Calculated properties

crystal & space group & theory & result \\
\hline
Y$_{3}$Zn$_{8}$Ga$_{3}$ & Immm & r2SCAN & (ρλ)_max (worst transport axis) 26.8 ×10⁻¹⁶ Ω m² \\
La$_{2}$MgNbO$_{6}$ & P2$_{1}$/c & HSE06 & calculated lowest direct bandgap 1.68 eV \\
Sc$_{2}$Pd$_{6}$Al & R$\bar{3}$m & r2SCAN & ħω_p 4.79 eV; root-mean-square Fermi velocity 6.91 ×10⁵ m/s; figure of merit ρ$_{0λ}$ 15.3 ×10⁻¹⁶ Ω m²; minimum plasma frequency 3.83 eV; largest principal value of ω$_{p}$ 6.28 eV; resistivity scaling figure of merit ρλ for the best axis 9.06 ×10⁻¹⁶ Ω m² \\
Sr$_{2}$Bi$_{3}$V$_{3}$O$_{14}$ & P$\bar{1}$ & r2SCAN & electron DOS effective mass 5.2 m₀; effective density of states in the conduction band at 300 K 3e+20 cm⁻³; ΔE to next CB 0.00 eV; hole eff. mass 5.4 m₀; hole density-of-states effective mass 6.6 m₀; effective density of states in the valence band at 300 K 4.2e+20 cm⁻³ \\